[r2SCAN] Mo (space group Im-3m, No. 229), Cl_Mo-H_i pair, 108-site supercell, 2.17 Å apart, sharing no host neighbours, H beside 3 Mo (remark: not checked against measurements): binding energy E_b (positive values indicate an attractive interaction) = 0.517 eV
[PBEsol on rescaled r2SCAN geometries] Ru (space group P63/mmc), Mo-N pair (Mo on Ru's site and interstitial N), 96-site supercell, 3.63 Å apart, sharing 2 host neighbours, N beside 6 Ru (remark: not checked against measurements; may not be converged with the k-mesh): binding energy E_b (positive values indicate an attractive interaction) = 0.034 eV